Task: estimate the DFT-HSE06 result for substitutional Pd on the Cd site in Mg3CdTe4 (No. 215) (an ordered alloy) (remark: spin-orbit coupling matters here, and is left out; less sure for a partly filled d or f shell; the host's gap may be too narrow).
Answer: charge-state transition level (+1/0) referenced to the VBM 0.37 eV, charge-state transition level (+1/0) under the CBM 2.38 eV, charge-state transition level (0/-1) referenced to the VBM 1.24 eV, charge-state transition level (0/-1) under the CBM 1.52 eV, charge-state transition level (-1/-2) referenced to the VBM 2.43 eV and charge-state transition level (-1/-2) under the CBM 0.33 eV

Q: What does ωB97M-V/SMD//B3LYP-D4 give for the second transition state in the aqueous oxidation of the Si-Si bond of SiH(OH)-SiH2 in the ring SiH(OH)(SiH2)3 (a cluster model of amorphous silicon) by H2O2 (3 further explicit waters, etchant at 1 mol/L, multistep oxidation; at this point: Si-O forms, Si-Si breaks, O-O breaks and 4 H transfers)?
A: The Wiberg bond index of the Si–Si bond to the leaving group is 0.70, the q_IAO(central Si) is 0.90 e and the IAO charge on the leaving Si is 0.10 e.

Q: What does rev-vdW-DF2 give for the reaction Al(hfac)(CH3)* → Al(CH3)* + hfac* on Rh(100) (hfac: hexafluoroacetylacetonate) (remark: this method missed its lab check)?
A: The forward barrier E_a,fwd, referenced to the adsorbed reactant is 1.11 eV.

Q: What does rev-vdW-DF2 give for the band of the skeletal bend at Mo bonded to Cl and three O (mixed with the skeletal bend at Ga bonded to three As and O; one mode per cell) at the reacting site after the step O-H* + MoO2Cl2 → O-MoO2Cl* + HCl on GaAs(110) with 1 ML OH atop surface Ga and 1 ML H atop surface As (one per site) (1.4 nm² cell) (remark: not checked against measurements; the product may have lower forms)?
A: The per-cell infrared absorption intensity for light polarized normal to the surface is 1.3 km/mol.

Q: What does HSE06 on r2SCAN geometries give for an O atom (bonded to 3 Ga; 3.53 Å from the defect) at an O vacancy (charge 0; the missing O was bonded to 2 Ga and 1 Zn; nearest metals Ga at 1.5 Å, Ga at 1.6 Å, Zn at 2.7 Å, Ga at 3.0 Å and Ga at 3.5 Å) in a-InGaZnO (In:Ga:Zn = 1:4:1) (remark: such values missed their lab check; a learned potential made the glass)?
A: The ¹⁷O C_Q is 6.41 MHz.

Task: estimate the r2SCAN+rVV10 result for an F atom (bonded to C, and to Hf of the surface) of intact adsorbed CHF3 on amorphous HfO2 with 6.7 F per nm² (coverage 0.84 per nm²) (remark: one small patch, and a learned potential made the glass; the surface is metastable, as it has a lower form).
Answer: length of the F–C bond 1.38 Å, d(F–Hf_surf) 2.52 Å and perpendicular height above the outermost heavy atom of the adsorbate-free substrate -1.4 Å

Task: estimate the DFT-HSE06 result for interstitial N near the interface of amorphous Al2O3 on amorphous InGa3Zn2O8 (0.7 Å into the amorphous InGa3Zn2O8 from interface 2, bonded to 1 In + 2 O at charge +3, bonded to 1 Ga + 1 O + 2 Zn at charge -1) (remark: one site in one model; includes a wider rearrangement of the stack; not converged with the cell's size; this method missed its lab check; includes rebonding).
Answer: vertical trap level E_T − E_V(a-InGa3Zn2O8) for charge +3 → +2 3.25 eV, Franck-Condon relaxation energy in charge state +2 after the vertical transition from +3 1.52 eV and offset ΔQ of the potential energy minima in the configuration coordinate diagram, +3/+2 15.4 amu^½ Å

Task: estimate the r2SCAN on HSE06 geometries result for the Hf–Al complex (Hf_{Si}–Al_{Si}) in beta-trisilicon tetranitride (charge 0, spin 1/2, about Cs symmetry, nucleus: N with 1 Si at 1.72 Å, 1 Al at 1.86 Å and 1 Hf at 2.02 Å, with the most spin) (remark: in a test radical the isotropic part was over 25% off the all-electron value).
Answer: ¹⁴N Fermi contact hyperfine constant 36.8 MHz and nitrogen-14 anisotropic hyperfine parameter (A∥ − a)/2 30.8 MHz

Task: estimate the DFT-r2SCAN result for the (111) surface of CuBe (Pm-3m) (15.4 Å slab, relaxed in the 1×1 cell, cut between atomic planes 0.77 Å apart, with Cu outermost on one side and Be on the other, on the side cut with Be outermost, for the Be atom 1.06 Å below the outermost atom).
Answer: outward relaxation relative to the bulk-terminated position 0.23 Å, in-plane shift Δr_∥ from the bulk lattice site 0.00 Å, Bader charge 1.41 e and closest Be-Cu contact 2.226 Å

Task: estimate the ωB97X-D3(BJ) result for an intermediate of the gas-phase ligand exchange Ti(CH3)2Cp2 + AlCl3 → Ti(CH3)2CpCl + AlCpCl2 (singlet, with both the old and the new bonds).
Answer: molar entropy at 298 K and 1 bar referenced to the isolated reactants -171.6 J/(mol K) and Hirshfeld partial charge summed over the first reactant's atoms 0.19 e

Task: estimate the optB88-vdW//rev-vdW-DF2 result for AlCl3 adsorbed on the PF3-precovered Al-terminated RuAl(100) surface (1.9 PF3/nm²) (1.07 nm² cell) (remark: the same calculation in rev-vdW-DF2 missed its lab check on clean surfaces).
Answer: adsorbate binding energy (negative = attractive) -2.56 eV and ΔΔE_ads vs. clean surface (positive = weaker binding) 0.02 eV

Task: estimate the DD-RSH-CAM result for Gd on Ti's site in rhombohedral BaTiO3 (R3m).
Answer: shortest Gd–O separation, defect charge +1 2.19 Å, Gd off-site displacement, q = +1 0.19 Å, shortest Gd–O separation, defect charge -1 2.21 Å and Gd off-site displacement, q = -1 0.13 Å